Q: What does a learned potential, on a structure that the potential relaxed and DFT didn't give for Mo2 N1 Pd1 (P6₃/mmc)?
A: The volume by a learned potential, on a structure that it relaxed and DFT didn't is 12.54 Å³ per atom, the formation energy by a learned potential, on a structure that it relaxed and DFT didn't is -0.171 eV per atom and the energy above rivals by a learned potential, on a structure that it relaxed and DFT didn't is 135 meV per atom.

Q: What does HSE06 (on a learned potential's structures, which DFT didn't relax again where its forces were small, with any size correction from that potential's own relaxations, and in HSE06's lattice) give for Ca9Sc2O12 (P-3m1) (ion: Cu, by: interstitial, directions: 1)?
A: The migration barrier for interstitial Cu along the easiest path, by HSE06 is 3.10 eV.

Q: What does r2SCAN meta-GGA give for F6 K1 La3 S2(112) (P4mm)?
A: The surface energy is 0.60 J/m².

Q: What does DD-r2SCANH with spin-orbit coupling give for B2 Ge1 O6 Zn1 (R-3)?
A: The calculated band gap is 7.71 eV.

Task: estimate the r2SCAN meta-GGA result for UMo6S8 (R-3).
Answer: density 6.47 g/cm³, energy above competing phases -54 meV/atom, cohesive energy 5.21 eV/atom and states at Fermi level 0.42 per eV per atom

Q: What does r2SCAN+rVV10 give for Ga2 Se5 (C2/m)?
A: The volume is 24.9 Å³ per atom.

Q: What does DFT (PBEsol) give for F1 Na1 O3 Sr3(100) (I-43m) (another cut)?
A: The surface energy is 0.52 J/m².

Task: estimate the r2SCAN meta-GGA result for Ag2 Hg7 Nb2 Pb5 S4(0001) (P3m1).
Answer: surface energy 0.05 J/m²